Within LDA, Cr on the Fe site (CrFe) (next to 4 Fe, 4 Mn and 4 Ni) in Ni2Fe2Mn in P4/mmm (12.5% Cr) (remark: doubtful) is found to have a DOS within ~0.4 eV of EF of 1.382 states/eV per atom, a spin polarization around the Fermi energy of -11.87 %, a net spin magnetisation per cell of 29.76 μ_B and a maximum atom-resolved spin moment of 2.709 μ_B.